Simulation summary

At the r2SCAN+SOC level, Sr6Bi2AsN (P21/c) shows a valence spin splitting of 0.00 meV, a valence spin splitting coefficient α of 0.00 eV Å, a conduction spin splitting of 0.00 meV and a conduction spin splitting coefficient α of 0.00 eV Å. According to r2SCAN+U+rVV10, CsMo3I3Cl4 (P-31c) has a theoretical band gap of 2.7 eV. According to HSE06, CaNi7O12 (Im-3) has a theoretical band gap of 0.0 eV. According to r2SCAN, Li3Pb2PaS6 (C2/m) has an electron mass (along b) of 26 m_e and an electron mass (at 12° from [10−1]) of 42 m_e. At the r2SCAN+rVV10 level, C17H17N3O4 (P1) shows a theoretical band gap of 3.1 eV. At the r2SCAN level, Ho2CrS4 (Pca21) shows an electron mass (along b) of 0.34 m_e, an electron mass (along a) of 1.1 m_e and an electron mass (along c) of 1.2 m_e. At the r2SCAN+rVV10 level, La6SbAs2Se3 (C2/m) shows a band centre from the Fermi level (filled shells, Se 4p) of -4.26 eV. According to r2SCAN, TiPd12Al3 (P4/mmm) has a unscreened plasma energy of free electrons of 3.68 eV, a least unscreened plasma energy over polarisations of 2.64 eV, a plasmonic quality −ε1/ε2 at 633 nm of 0.11, a sunlight absorbed by an opaque piece of 37 %, a daylight through a 10 nm film of 14 % and a width of hyperbolic range of 0.00 eV. According to r2SCAN, PrMn2Ge2 (I4/mmm) has a nearest neighbours (Mn–Ge) of 2.54 Å and a nearest neighbours (Pr–Ge) of 3.24 Å. According to r2SCAN, RbKRe2O8 (C2/m) has a formation energy of -2.0 eV per atom. According to r2SCAN+rVV10, PbGe3Br8 (R-3m) has a theoretical band gap of 2.4 eV. At the r2SCAN level, La8Sn5Bi (I-4) shows a mean Bader basin volume (La) of 26.5 Å³, a mean Bader basin volume (Sn) of 44.1 Å³ and a mean Bader basin volume (Bi) of 45.2 Å³. At the r2SCAN level, K4Zn2SnGe (Amm2) shows a mean electron effective mass of 0.75 electron masses. According to r2SCAN shifted to the HSE06 gap, Ca2Al(SO4)2ClF2·4H2O (I4/m) has an onset of direct absorption at 1 per μm of 7.42 eV, a theoretical onset above band gap of 0.15 eV, an onset of direct absorption at 10 per μm of 8.59 eV, a direct absorption at 589 nm of 0.00 per μm and an efficiency of an ideal solar cell 0.5 μm thick by direct absorption of 0.0 %. According to r2SCAN+rVV10, TiSb3S8 (R-3m) has an interband ε2 (0.5 eV) of 24, an interband ε2 (0.75 eV) of 11, an interband ε2 (1 eV) of 7.1, an interband ε2 (1.25 eV) of 0.86, an interband ε2 (1.5 eV) of 2.3 and an interband ε2 (2 eV) of 3.1. At the r2SCAN level, MnFe2AuN (P4/mmm) shows a states at the Fermi level per eV per atom of its element (Mn 3d) of 0.22, a states at the Fermi level per eV per atom of its element (Fe 3d) of 0.60, a states at the Fermi level per eV per atom of its element (Au 5d) of 0.075 and a states at the Fermi level per eV per atom of its element (N 2p) of 0.094. At the r2SCAN level, FeB-type YCu (Pnma) shows a mean Bader charge (Y) of 1.48 e and a mean Bader charge (Cu) of -1.48 e. According to r2SCAN, ZrTi2Ru3 (P4/mmm) has a formation energy of -0.8 eV per atom. According to r2SCAN+U, Bi2ZnNiO6 (P21/c) has a mean Bader charge (Bi) of 2.17 e, a mean Bader charge (Zn) of 1.36 e, a mean Bader charge (Ni) of 1.35 e and a mean Bader charge (O) of -1.17 e. According to HSE06, magnesium cobalt pyrophosphate (P21/c) has a theoretical band gap of 4.9 eV. At the r2SCAN level, LaMnRuGe2 (I-4m2) shows an electrons per atom (filled shells, La 5d) of 2.2, a band centre from the Fermi level (filled shells, La 5d) of -2.57 eV, an electrons per atom (filled shells, La 4f) of 0.2, a band centre from the Fermi level (filled shells, La 4f) of -1.87 eV, an electrons per atom (filled shells, Mn 3d) of 5.6 and a band centre from the Fermi level (filled shells, Mn 3d) of -2.93 eV. At the HSE06 level, C6H4BF3N2Se (P-1) shows a theoretical band gap of 2.7 eV. According to r2SCAN+rVV10, CsSrMnS4 (P21/m) has a volume of 27 Å³ per atom. At the r2SCAN+rVV10 level, Cm2GeCl2 (P-3m1) shows a hole mass (in the ab plane) of 0.90 m_e and a hole mass (along c) of 26 m_e. According to r2SCAN, VRhZn (P4/nmm) has a volume of 13 Å³ per atom. At the r2SCAN+rVV10 level, Ba2TiSe3S (Immm) shows an interband ε2 (0.5 eV) of 2.7, an interband ε2 (0.75 eV) of 1.5, an interband ε2 (1 eV) of 2.6, an interband ε2 (1.25 eV) of 5.3, an interband ε2 (1.5 eV) of 9.8 and an interband ε2 (2 eV) of 11. According to r2SCAN, YPtGa (Pnma) has a width of hyperbolic range of 0.00 eV and a mean interband ε2 from 800 to 2500 nm of 38. At the r2SCAN level, Ba4HfO6 (R-3c) shows a field gradient Vzz (Hf) of -0.49 ×10²¹ V/m², a field gradient's asymmetry (Hf) of 0.00, a quadrupole coupling size (Hf) of 39.7 MHz, a highest NQR line (Hf) of 8.50 MHz, a field gradient Vzz (O) of -1.06 ×10²¹ V/m² and a field gradient's asymmetry (O) of 0.71. At the r2SCAN level, cation-ordered wurtzite Zn3WN4 shows a bulk modulus of 162 GPa. At the r2SCAN level, FeRu3 (Pmm2) shows a mean Bader basin volume (Fe) of 10.2 Å³ and a mean Bader basin volume (Ru) of 14.1 Å³. At the r2SCAN level, Sr2Cu4AlSi (P-3m1) shows a formation energy of -0.3 eV per atom. At the r2SCAN shifted to the HSE06 gap level, TlLa2SbO7 (Imma) shows an onset of direct absorption at 1 per μm of 3.85 eV, a theoretical onset above band gap of 1.08 eV, an onset of direct absorption at 10 per μm of 4.35 eV, a direct absorption at 589 nm of 0.00 per μm and an efficiency of an ideal solar cell 0.5 μm thick by direct absorption of 0.2 %.